DFT results

As measured, MoB (Cmcm) has a density of 8.4 g/cm³ (β).
Q: What does r2SCAN give for CrB-type MoB?
A: The ρ_calc is 8.60 g/cm³, the energy relative to competing phases is 12 meV/atom, the atomization energy per atom is 6.41 eV/atom and the total DOS at the Fermi energy is 0.43 per eV per atom.

Q: What does r2SCAN+rVV10 give for η-Mn₃N₂ (I4/mmm)?
A: The ρ_calc is 6.12 g/cm³, the energy relative to competing phases is -56 meV/atom, the atomization energy per atom is 4.64 eV/atom and the total DOS at the Fermi energy is 0.29 per eV per atom.

Q: What does r2SCAN give for Sc₅Zr₄N₁₀ (C2/m)?
A: The ρ_calc is 5.25 g/cm³, the energy relative to competing phases is 45 meV/atom, the atomization energy per atom is 6.77 eV/atom and the total DOS at the Fermi energy is 0.12 per eV per atom.

Q: What does r2SCAN+rVV10 give for Nb₃N₂ (R-3c)?
A: The ρ_calc is 8.24 g/cm³, the energy relative to competing phases is 32 meV/atom, the atomization energy per atom is 7.18 eV/atom and the total DOS at the Fermi energy is 0.50 per eV per atom.

Q: What does r2SCAN give for V₅AlC₂ (Immm)?
A: The ρ_calc is 5.55 g/cm³, the energy relative to competing phases is 90 meV/atom, the atomization energy per atom is 5.71 eV/atom and the total DOS at the Fermi energy is 0.47 per eV per atom.

In the lab, KLaO2 (α-NaFeO2 type, R-3m) shows a density of 4.72 g/cm³ (X-ray density).
Task: estimate the r2SCAN result for KLaO₂ (P6₃/mmc).
Answer: ρ_calc 4.67 g/cm³, energy relative to competing phases 9 meV/atom and atomization energy per atom 5.47 eV/atom

Q: What does r2SCAN give for NaSi₂N₃ (P3₁)?
A: The ρ_calc is 3.20 g/cm³, the energy relative to competing phases is 36 meV/atom and the atomization energy per atom is 5.31 eV/atom.

Q: What does r2SCAN give for IrPtBe₄ (P6₂22)?
A: The ρ_calc is 11.44 g/cm³, the atomization energy per atom is 5.27 eV/atom and the total DOS at the Fermi energy is 0.22 per eV per atom.

Q: What does r2SCAN give for CaLuThB3N6 (P-1)?
A: The ρ_calc is 6.78 g/cm³, the energy relative to competing phases is 20 meV/atom and the atomization energy per atom is 6.53 eV/atom.

When MoN (phase not stated) is measured, the density is 9180 kg/m³.
Task: estimate the HSE06 result for delta-MoN (P63mc).
Answer: ρ_calc 9.29 g/cm³ and energy relative to competing phases 29 meV/atom

Task: estimate the r2SCAN result for PrPt₄Ga (P-6m2).
Answer: ρ_calc 14.85 g/cm³, energy relative to competing phases 87 meV/atom and total DOS at the Fermi energy 0.45 per eV per atom

Task: estimate the r2SCAN result for VW5B3 (Cm).
Answer: ρ_calc 15.43 g/cm³, energy relative to competing phases 44 meV/atom, atomization energy per atom 7.37 eV/atom and total DOS at the Fermi energy 0.55 per eV per atom

Q: What does r2SCAN give for CdIn2GeN4 (Pmn21)?
A: The ρ_calc is 6.81 g/cm³, the energy relative to competing phases is -3 meV/atom and the atomization energy per atom is 3.72 eV/atom.

Q: What does r2SCAN give for HfTi₂In (P4/mmm)?
A: The ρ_calc is 8.32 g/cm³, the energy relative to competing phases is 14 meV/atom, the atomization energy per atom is 4.71 eV/atom and the total DOS at the Fermi energy is 0.77 per eV per atom.

Q: What does r2SCAN give for Ti₂WIn (P4/mmm)?
A: The ρ_calc is 9.41 g/cm³, the energy relative to competing phases is -32 meV/atom, the atomization energy per atom is 5.15 eV/atom and the total DOS at the Fermi energy is 0.60 per eV per atom.

Q: What does PBEsol give for BiScHf₂O₈ (P2)?
A: The ρ_calc is 8.28 g/cm³.

Q: What does r2SCAN give for Ca4Ge3Si (Pmm2)?
A: The ρ_calc is 3.46 g/cm³, the energy relative to competing phases is 4 meV/atom, the atomization energy per atom is 3.80 eV/atom and the total DOS at the Fermi energy is 0.35 per eV per atom.

Q: What does r2SCAN give for ordered NiGe₀.₂₅Si₀.₇₅ (P2₁/m)?
A: The ρ_calc is 6.64 g/cm³, the energy relative to competing phases is 23 meV/atom, the atomization energy per atom is 4.97 eV/atom and the total DOS at the Fermi energy is 0.26 per eV per atom.

Task: estimate the PBEsol result for CaHfN2 (R-3m).
Answer: ρ_calc 8.03 g/cm³ and energy relative to competing phases -146 meV/atom

Experimentally, Cr3Si (A15, Pm-3n) has a density of 6.52 g/cm³ (pycnometric).
Q: What does r2SCAN give for Cr3Si (Pm-3n) (no spin)?
A: The ρ_calc is 6.80 g/cm³, the atomization energy per atom is 3.94 eV/atom and the total DOS at the Fermi energy is 0.643 per eV per atom.

Task: estimate the rev-vdW-DF2 result for LiB₁₃C₂ (Imma).
Answer: ρ_calc 2.31 g/cm³ and energy relative to competing phases -13 meV/atom

Q: What does r2SCAN give for Sr₃Cu₂Sc₂O₅S₂ (I4/mmm)?
A: The ρ_calc is 4.83 g/cm³, the energy relative to competing phases is 44 meV/atom and the atomization energy per atom is 5.60 eV/atom.

Q: What does r2SCAN give for Ca₂CdZnZr₂Ti₂O₁₂ (P4₂)?
A: The ρ_calc is 5.19 g/cm³, the energy relative to competing phases is 47 meV/atom and the atomization energy per atom is 6.17 eV/atom.

Task: estimate the r2SCAN result for Bi₃Re₂O₉ (C2/m).
Answer: ρ_calc 10.06 g/cm³, energy relative to competing phases 172 meV/atom, atomization energy per atom 4.74 eV/atom and total DOS at the Fermi energy 0.32 per eV per atom